Computed values

compound; space group; theory; computed energy gap [eV]
ordered Ga0.5Al0.5Ni; Fm-3m; HSE06 hybrid DFT; 0.00